Calculated properties

Calculations on Zr substituting for Ta (Zr_Ta) in anti-CdI2-type CTa₂ (1 in 18) with r2SCAN+SOC yield an energy of substitution of 0.2 eV.